First-principles data

Q: What does PET-OMat-S (machine-learned potential) give for trigonal Mo3Nb4V2 [No. 164]?
A: The K0 is 193 GPa.

Task: estimate the N12 result for rhombohedral AuPSr2 [No. 160].
Answer: K0 32 GPa

Q: What does PET-OMat-S (machine-learned potential) give for monoclinic Ag2CdSSnTe3 [No. 8] (Cm order with 50% unlike pairs)?
A: The K0 is 38 GPa.

Task: estimate the MACE-MPA-0 (machine-learned potential) result for orthorhombic Cd2Ni3Pd3 [No. 47].
Answer: K0 125 GPa

Q: What does PET-OMat-S (machine-learned potential) give for cubic AuPd4Sc [No. 216] (on the lattice of ErAuPd4)?
A: The K0 is 118 GPa.

Q: What does GFN1-xTB (tight binding) give for tetragonal Al3InP4 [No. 139]?
A: The K0 is 91 GPa.

Q: What does PET-OMat-S (machine-learned potential) give for tetragonal Co4Hf5Nb [No. 123]?
A: The K0 is 145 GPa.

Q: What does PET-OMat-S (machine-learned potential) give for monoclinic Nb4Ti [No. 12]?
A: The K0 is 153 GPa.

Task: estimate the SevenNet-0 (machine-learned potential) result for trigonal BiCaO6P [No. 149].
Answer: K0 107 GPa

Q: What does PET-OMat-S (machine-learned potential) give for TaNb2Al12 [Cm]?
A: The K0 is 99 GPa.

Task: estimate the DFT-PBEsol result for orthorhombic Cu2S2SiTe [No. 44].
Answer: K0 80 GPa

Task: estimate the HSE06+D3 result for cubic Xe [No. 225].
Answer: K0 2 GPa
In experiments on Xe (solid, Fm-3m), the bulk modulus is 3.63 GPa (4 K, piston-cylinder compression).